DFT-r2SCAN gives vacancy-mediated migration of calcium in gold [#225] (on Au's site, paired with a vacancy of Au) a q_Bader(Ca) at the transition state of 1.40 e, a transition-state calcium magnetic moment of 0 μ_B, a saddle-point relaxation volume of 3.4 Å^3 and a minimum Ca-Au distance at the transition state of 2.92 angstrom.
DFT-r2SCAN predicts that vacancy-mediated migration of calcium in Ru2Al3 [#139] (on Ru's site, paired with a vacancy of Ru) has a q_Bader(Ca) at the transition state of 1.13 e, a transition-state calcium magnetic moment of 0 μ_B, a saddle-point relaxation volume of 18.6 Å^3, a minimum Ca-Al distance at the transition state of 2.70 angstrom and a minimum Ca-Ru distance at the transition state of 2.85 angstrom.
DFT-r2SCAN gives Vac_O–Ca_Al in alpha-alumina (charge +1, atom: Ca with 7 O at 2.10 to 2.87 Å, part of the defect) a ground-state q_Bader(Ca) of 1.51 e.
DFT-r2SCAN predicts that Li_i–Ca_Hf in monoclinic hafnium oxide [#14] (charge -1, atom: Ca with 7 O at 2.22 to 2.41 Å and 1 Li at 2.33 Å, part of the defect) has a ground-state q_Bader(Ca) of 1.52 e.